Within r2SCAN+rVV10, Al(111) with W in a quarter of its top layer (remark: the added element's arrangement is assumed) is found to have a WF of 4.2 eV. Within r2SCAN, cleavage through a sheet of Ru on Rh sites in the (111) plane of Rh (space group Fm-3m) (4.0 Ru per nm² or 1 per 4 primitive cells of the plane, neutral cell, cut between atomic planes 2.19 Å apart, with Ru on the relaxed surface after cleaving) (remark: may be of another magnetic state; r2SCAN probably overstates the clean faces' magnetism) is found to have a WF (of the face with Ru) of 5.1 eV.